{"compound": "amorphous HfO2 with 6.7 F per nm²", "system": "reaction Hf(NMe2)3* + F* + Ga(NMe2)3(g) → Hf(NMe2)4* + GaF(NMe2)2(g) at a top Hf atom (originally bonded to 5 F and 1 O), 1.19 nm² cell", "method": "RPBE//r2SCAN+rVV10", "remark": "not checked against measurements; a state may be metastable; one patch of a glass that a learned potential made; the surface is metastable, as it has a lower form", "reaction energy of the ligand's uptake [eV]": 1.18}
{"compound": "clean (110) surface of RuAl", "system": "surface Ru atom (bonded to H, 6 Al and 4 Ru, and to C and In of the adsorbate; 0.2 Å above the adsorbate-free surface's top heavy atom; one of 2 alike) beside intact adsorbed InMe3, surface coverage 1.00 nm⁻²", "method": "r2SCAN on r2SCAN+rVV10 geometries", "remark": "at best metastable, as a reacted form is lower", "Bader atomic charge q(Ru) in the electronic ground state [e]": -1.44, "Bader charge on core-ionised Ru, counting the hole's positive charge [e]": -1.30}
{"compound": "HfCp2Me2 adsorbed on Si(100)-(2×1), with one Cl on each dimer atom", "system": "coverage 0.85 per nm², intact", "method": "ωB97M-V//r2SCAN+rVV10", "remark": "not checked against measurements; at best metastable, as a reacted form is lower in r2SCAN+rVV10", "adsorption energy (negative if bound) [eV]": -0.60}
{"compound": "GaN", "system": "S_N center, q = +1", "method": "HSE06 (partly with r2SCAN force constants) + T-matrix", "remark": "not checked against measurements; the defect's scattering is probably a little low; a weak resonance can come from the cell's size", "phonon-scattering resonance frequency f_res [THz]": 3.9}
{"compound": "aqueous conversion of [Ga(C6H5O2)(H2O)4]²⁺ (octahedral, singlet, ligand bound by 1 phenolic O and 1 phenolic OH, protonated at coordinated phenolic O) to [Ga(C6H5O2)(H2O)5]²⁺ (octahedral, singlet, ligand bound by 1 phenolic O, protonated at phenolic O)", "system": "balanced by liquid water; ligand, in any protonation state: catecholate", "method": "PBE0-D3(BJ)/SMD//B3LYP-D4 with no outer waters", "remark": "not checked against measurements", "standard free energy change ΔG° at 25 °C [kJ mol⁻¹]": 3.8}
{"compound": "low-density amorphous InGaZnO4 (5.53 g/cm³)", "system": "H atom (of a hydroxyl; nearest O at 0.968 and 2.38 Å; its O has Ga at 1.95 Å (which has 4 O), Zn at 2.07 Å (5 O), Zn at 2.36 Å (5 O)) at interstitial H (charge +1; as a hydroxyl; nearest metals Ga at 2.3 Å, Zn at 2.6 Å, Zn at 2.9 Å, Zn at 3.6 Å and Zn at 3.6 Å)", "method": "HSE06 on r2SCAN geometries", "remark": "such values missed their lab check, which had only other elements; a learned potential made the glass; includes a lasting rearrangement of the glass", "²H C_Q [MHz]": 0.299, "quadrupole asymmetry parameter η": 0.03}
{"compound": "β-Si3N4(0001) with surface group densities of 6.0 nm⁻² for OH and 6.0 nm⁻² for NH", "system": "etch step (*N)2(*NH)Si(OH) + HF(g) → (*N)2SiF(OH)···*NH2 (HF adding across the Si-N back bond (to *NH)), simulation box with 1.50 nm² in-plane area", "method": "HSE06-D3(BJ)//r2SCAN+rVV10 with a CCSD(T) cluster correction", "remark": "not checked against measurements; the surface is metastable, as it has a lower form", "adsorption energy E_ads before reaction (negative = exothermic) [eV]": -0.46, "energy of reaction (infinitely separated reactants to product) [eV]": 0.52}
{"compound": "atomic O adsorbed on bare anatase TiO2(001)", "system": "coverage of 0.78 nm⁻²", "method": "r2SCAN+rVV10", "remark": "the real surface's reconstruction is left out; a bond of the surface opens", "shortest O-Ti bond length between adsorbate and surface [Å]": 1.82, "shortest interfacial O–O bond (adsorbate–surface) [Å]": 1.38}